Simulation summary

Task: estimate the mBEEF result for Vac_V^{0} in tetragonal HfV2WO10 (P4) (28-atom host supercell).
Answer: total spin moment m_s of the cell 1 Bohr magnetons and maximum site-projected spin moment 0.200 Bohr magnetons

Task: estimate the optPBE-vdW result for a rhombohedral Mg2Pb3S4Se(11-20) slab (R-3m) (4.0-Å-thick slab).
Answer: electron affinity (EA) 3.00 eV

Task: estimate the r2SCAN meta-GGA result for a neutral In-on-Zr antisite in ZrIn6 (Fm-3m) (28-atom cell).
Answer: DOS within ~0.4 eV of E_F 0.478 states/eV per atom

Q: What does HSE06 hybrid DFT give for Ga_In in tetragonal La2InGe2 (P4/mbm) (1/6 substitution)?
A: The DOS within ~0.4 eV of E_F is 0.375 states/eV per atom.

Task: estimate the SevenNet-l3i5+D3(BJ) (machine-learned potential) result for a 2D sheet of monoclinic ordered GaSe0.75S0.25 (Cm) (thickness of 2 layers).
Answer: energy of cleavage 0.31 J m-2

Task: estimate the GFN1-xTB (tight binding) result for Ge_Si^{0} (site 6 of 8) in triclinic ordered Sn0.1Ge0.1Si0.8 (P1) (30-atom host supercell).
Answer: calculated largest gap near E_F 0.277 eV and calculated energy separation between the highest filled and lowest empty states 0.277 eV

Q: What does MACE-MPA-0 (machine-learned potential) give for Pd2PtZn2O8 (C2/m)?
A: The transverse acoustic velocity v_T in polycrystalline form is 1.983 km/s and the Debye temperature Θ_D from the average sound velocity is 292.2 K.

Task: estimate the DFT (PBEsol) result for a rhombohedral Ca4RhAu3(10-10) slab (R-3m) (5.7-Å-thick slab) (remark: doubtful).
Answer: DOS within ~0.2 eV of E_F 0.436 states/eV per atom